Ru$_2$TbB$_2$ [I4/mmm, tetragonal], uniaxial strain ε = -0.5% along [110]; PBEsol+SOC; electronic density of states near the Fermi level (within about 0.2 eV): 1.684 states/eV per atom; largest single-site spin moment (m$_{max}$): 5.759 μ_B; largest orbital moment magnitude on any atom: 1.476 μ_B
Heusler GaMnCo$_2$, under biaxial strain of +1% in the (111) plane; PET-OMat-S (machine-learned potential); E(ε) − E(0): 2.985 meV per atom; mean biaxial stress (tension positive): 4.011 GPa
pseudowollastonite-type SrSiO$_3$; PET-OMAD-S (machine-learned potential) (remark: without LO-TO splitting); highest optical phonon frequency at Γ: 1110 cm⁻¹
Hg$_5$Be$_3$S$_6$Se$_2$ [P3m1, trigonal]; HISS; theoretical min. direct gap: 0.730 eV; direction-averaged hole mass m$_h$ (harmonic mean): 0.295 m_0
PdNiTi$_2$La [I4mm, tetragonal]; HSE06; electronic density of states near the Fermi level (within about 0.2 eV): 0.699 states/eV per atom; Hill-averaged shear modulus G$_H$: 29.48 GPa; E$_{Hill}$: 80.47 GPa; C$_{11}$: 160.1 GPa; C$_{12}$: 78.94 GPa; C$_{13}$: 79.46 GPa
ordered MgSe$_{0.4}$Te$_{0.6}$ [I-4m2, tetragonal]; rMS-RPBEl; CBM effective mass: 0.21 m_0
NbBiO$_4$ [Cm, monoclinic]; PBEsol; static dielectric constant ε$_0$: 22.5; vs measured: NbBiO4 (Pnna): static permittivity = 41.5 (ceramic, microwave, with 0.4 wt% B2O3 sintering aid, sintered 960 C)
YLa$_2$Mg [P4mm, tetragonal]; PBEsol; enthalpy of formation: -0.04 eV per atom